| compound | space group | system | method | remark | result |
|---|---|---|---|---|---|
| gallium monoarsenide | - | carbon interstitial migration, q=0, unpaired electrons: 2 | hybrid DFT (HSE06) | The search reached its limit of time before it had tried every likely hop, so a lower path is likelier than usual; If the spin changes on the way, to 0 unpaired electrons, the barrier in r2SCAN could be as low as 0.86 eV; If the spin changes on the way, to 0 unpaired electrons, the barrier in HSE06 could be as low as 0.87 eV | three-dimensional diffusion barrier 1.12 eV |
| corundum aluminum(III) oxide | R3̄c | molybdenum interstitial migration, q=+2, unpaired electrons: 2 | DFT (r2SCAN) | 1 of the search's elastic bands or relaxations gave no result, which could hide a lower path | barrier to migration in the [0 0 1] direction 3.48 eV; upper bound on the 3D migration barrier 4.14 eV |
| 3C-carborundum | - | tin interstitial migration, q=+2 | hybrid DFT (HSE06) | The final single points moved r2SCAN's barrier by +0.29 eV, so it depends on the k-points, or on which electronic state a run finds; In r2SCAN another form that isn't compact lies up to 0.3 eV below the one that the barrier counts from; At the lowest form or the saddle a carrier is only weakly bound, and spreads over much of the supercell; At the highest saddle the closed shell isn't the lowest electronic state; r2SCAN's value in the smaller cell, where this and the later corrections are taken, differs from the larger cell's by 0.20 eV; this method missed its lab check | three-dimensional diffusion barrier 4.15 eV |
| germanium | - | tungsten interstitial migration, q=0 | hybrid DFT (HSE06) | At the highest saddle the closed shell isn't the lowest electronic state; If the spin changes on the way, to 2 unpaired electrons, the barrier in r2SCAN in the smaller cell could be as low as 0.76 eV; If the spin changes on the way, to 4 unpaired electrons, the barrier in r2SCAN in the smaller cell could be as low as 0.84 eV | three-dimensional migration energy 1.38 eV |
| polar orthorhombic hafnium(IV) oxide | - | aluminum interstitial migration, q=+1 | RPA+ on r²SCAN's orbitals | this method missed its lab check | ΔE_m ([0 0 1] direction) 2.10 eV |
| zinc monoselenide | - | gold interstitial migration, q=+1 | RPA+ on HSE06's orbitals | this method missed its lab check | three-dimensional diffusion barrier 0.30 eV |
| zinc blende boron nitride | F4̄3m | gold interstitial migration, q=-1 | hybrid DFT (HSE06) | - | three-dimensional migration energy 5.75 eV |
| YF3 | Pnma | K migration by the interstitial mechanism, orthorhombic, charge +1 | hybrid DFT (HSE06) | - | barrier to migration in the [0 1 0] direction 0.53 eV |
| GaN | - | H migration by the interstitial mechanism, wurtzite, charge +1 | CCSD(T) embedded in RPA+ | this method missed its lab check | migration barrier in the (0 0 1) plane 1.04 eV |
| ZnO | - | Ti migration by the interstitial mechanism, wurtzite, charge +4 | RPA+ on r²SCAN's orbitals | In r2SCAN a form with the displaced host atom further from the guest, or the host further rearranged, lies up to 0.5 eV below the lowest compact form; this method missed its lab check | migration barrier in the (0 0 1) plane 1.46 eV |
| rutile titanium(IV) oxide | - | migration of the Ta_Ti–V_Ti pair, q=-3 | RPA+ on HSE06's orbitals | this method missed its lab check | ΔE_m ([0 0 1] direction) 2.25 eV |
| zinc telluride | - | calcium interstitial migration, q=+2 | hybrid DFT (HSE06) | this method missed its lab check | three-dimensional diffusion barrier 1.39 eV |
| β-trisilicon tetranitride | - | zirconium interstitial migration, q=+2, unpaired electrons: 2 | CCSD(T) embedded in RPA+ | The program warned of embedding_open_shell_cut; this method missed its lab check | ΔE_m ([0 0 1] direction) 0.75 eV |
| rock salt calcium monoselenide | - | migration of the calcium vacancy, ion charge: 2, path: the easiest | HSE06 on a learned potential's paths | - | activation barrier for hopping 1.74 eV |
| MgO | - | Co migration by the interstitial mechanism, rock-salt, charge +1, unpaired electrons: 2 | RPA+ on HSE06's orbitals | this method missed its lab check | three-dimensional diffusion barrier 0.31 eV |
| hexagonal lanthanum sesquioxide | P3̄m1 | lithium interstitial migration, q=+1 | DFT (r2SCAN) | The lowest form's or the saddle's largest moves, in the smaller cell and then in HSE06, add up to over 0.8 Å, so HSE06's value is less sure | migration barrier in the (0 0 1) plane 0.35 eV; upper bound on the 3D migration barrier 1.33 eV |